Computed values

tetragonal LaPd7Bi2 (space group I4/mmm, #139) was studied in r2SCAN, where its bulk modulus equals 110 GPa. Within r2SCAN+rVV10, triclinic C5H4O2N4 (space group P-1, #2) is found to have a bulk modulus of 21 GPa.